Simulation summary

Crystal, Space group, Case, Functional, Remark, Result
double perovskite MgLa2TiO6, -, "(010) facet, 8.4 Å thick", DFT (PBE), -, electron affinity 2.75 eV
1T-titanium(IV) selenide, "P-3m1, #164", "freestanding sheet, layer number N = 1", r²SCAN+D3(BJ), -, formation energy from the elements -1.21 eV atom⁻¹
In4GaAlP6, Pm, -, optB88-vdW, doubtful: it includes the strain energy of another functional's geometry, ΔE_mix vs. Pm Ga5AlP6 and Pm In5AlP6 10.15 meV per atom
orthorhombic Fe3NiSi2, "Amm2, #38", -, DFT (PBEsol), -, atomic volume 10.6 A^3/atom
monoclinic InGa2As3, "Cm, #8", "neutral As vacancy defect (next to 2 Ga and 2 In), supercell of 30 atoms", DFT-LDA, -, mean outward relaxation of the nearest neighbours around the defect -0.291 angstrom; maximum change in position of a host atom 0.581 angstrom
rhombohedral InAlO3, "R3m, #160", -, HSE06@PBE, -, calculated minimum direct energy gap 4.120 eV
Zn2SnGeO6, R3, -, DFT (PBE), -, atomic volume 10.8 A^3/atom
GaS, -, "Br substituting for S in a sheet, 1 in 18", DFT (PBEsol), doubtful, WF 4.09 eV
ordered K0.5Na0.5H, -, "(110)-oriented film, parent-cubic {100} orientation, with a thickness of about 10 Å", LAK, -, calculated E_g 3.47 eV
CaAu2Cd, -, "(110) film, about 7 Å thick, with In for the outermost Ca", optB86b-vdW, doubtful, N(E) within ~0.2 eV of E_F 0.307 states/eV per atom
BaSnF4 (barium tin tetrafluoride), -, freestanding sheet, HSE06@PBE, -, electron affinity 1.22 eV
cubic VGe3, "Pm-3n, #223", "Al-on-Ge substitution, 1/24 substitution", SevenNet-0 (machine-learned potential), -, substitution energy -0.60 eV